compound & symmetry & functional & V/N [Å³/atom] \\
\hline
intermetallic Zr3IrGa5 & P-62m & PET-OMat-S (machine-learned potential) & 17.7 \\